DFT results

ordered Ga0.25Al0.75As0.5P0.5 (space group #6) by MS2 → formation energy -0.60 eV/atom